| compound | system | functional | remark | 0 K thermochemical limit for the reaction [eV] |
|---|---|---|---|---|
| gas-phase dissociative electron attachment e⁻ + LaEt2(OH) → LaEt2⁻ (rearranged) + OH | - | CCSD(T)//ωB97X-D3(BJ) | not checked against measurements | 4.58 |
| the gas-phase dissociative ionization e⁻ + NbF5(OH2) → NbF4(OH2) + F⁺ + 2 e⁻ | - | CCSD(T)//ωB97X-D3(BJ) | not checked against measurements | 22.75 |
| gas-phase dissociative ionization e⁻ + ZnHPh → ZnH⁺ + Ph + 2 e⁻ | - | CCSD(T)//ωB97X-D3(BJ) | not checked against measurements | 11.57 |
| gas-phase dissociative ionization e⁻ + ZrPh(OMe)3 → ZrPh(OMe)2 + OCH3⁺ (rearranged) + 2 e⁻ | - | ωB97M-V//ωB97X-D3(BJ) | not checked against measurements | 12.21 |
| gas-phase dissociative ionization e⁻ + RhCp(vtms)(CO) → RhCp(CO)⁺ + SiMe3(vinyl) + 2 e⁻ | vtms: vinyltrimethylsilane | r2SCAN-D4//ωB97X-D3(BJ) | not checked against measurements | 9.03 |
| gas-phase dissociative ionization e⁻ + AsH(NMe2) → AsH + NMe2⁺ (rearranged) + 2 e⁻ | - | ωB97M-V//ωB97X-D3(BJ) | not checked against measurements | 8.10 |
| polar dissociation of an isolated Mo(SiH$_{3}$)F$_{5}$ molecule by electron impact to isomerized Mo(SiH$_{3}$)F$_{4}$⁺ and F⁻ | - | CCSD(T)//ωB97X-D3(BJ) | not checked against measurements; some of this molecule's thresholds have a large triples correction | 7.64 |
| the gas-phase dissociative ionization e⁻ + VEt3(OH) → VEt3 + OH⁺ + 2 e⁻ | - | r2SCAN-D4//ωB97X-D3(BJ) | not checked against measurements | 17.45 |